Formula  Symmetry  System  Method  Calculated VBM–CBM gap [eV]  measured
SiGe  Pmna  (100) surface, 7.9 Å film, hydrogen-capped  HSE06@PBE  1.76  Si0.5Ge0.5 (alloy, amorphous): optical gap 1.43 eV (film, hydrogenated a-Si,Ge:H, about 50 at.% Ge, magnetron sputtered, Tauc plot)